RbCrP2Se5S2 (space group C2) by r²SCAN+rVV10 -> heat of formation -0.6 eV per atom
orthorhombic InO(OH) (space group Pmn2₁, no. 31) by DFT-r2SCAN -> EFG tensor eigenvalue V_zz for In 4.21 ×10²¹ V/m², η of the EFG at In 0.99, size of the In NMR quadrupolar coupling C_Q 78.5 MHz, highest-frequency In NQR line 12.0 MHz, EFG tensor eigenvalue V_zz for H 2.10 ×10²¹ V/m², η of the EFG at H 0.07